Simulation summary

amorphous GeTeSe (atomic ratio Ge:Te:Se = 32:40:28) by r²SCAN+rVV10 (remark: a learned potential made the glass) → material density 4.926 g/cm^3, modulus of elasticity in tension 18.6 GPa, mean coordination number 2.66, bond length averaged over all bonds 2.547 Å, energy of formation from the elements -0.0460 eV per atom
amorphous Si₂₉.₄Li₇.₈O₆₂.₈ by r2SCAN meta-GGA (remark: a learned potential made the glass) → total dielectric constant (electronic + ionic) 4.80